First-principles data

Q: What does LDA give for the (110) surface plane of Cu₃Ni in P4/mmm, tetragonal (thickness t = 5.3 Å)?
A: The electronic density of states near the Fermi level (within about 0.2 eV) is 0.855 states/eV per atom.